crystal & space group & case & theory & result \\
\hline
Sc$_5$SnTe$_5$(100) surface & C2/m, monoclinic & 18.4-Å-thick slab & HSE12s & vacuum work function 3.70 eV \\
NaCaVO$_4$ & Cmcm, orthorhombic & W$_{\mathrm{V}}$ center, sublattice concentration 1/4 & HSE06 & ΔE$_{sub}$ 3.33 eV \\
TaCo$_2$ & Fd-3m, cubic & Sn$_{\mathrm{Co}}$ center, sublattice concentration 1/16 & PBEsol+SOC & electronic DOS in a window of about ±0.4 eV centered on the Fermi energy 1.345 states/eV per atom; net spin magnetisation per cell 0.024 μB; largest single-site spin moment (m$_{max}$) 0.009 μB \\
Hf$_6$Sn$_2$Ge & P-62m, hexagonal & - & SG4 & electronic DOS in a window of about ±0.2 eV centered on the Fermi energy 0.359 states/eV per atom \\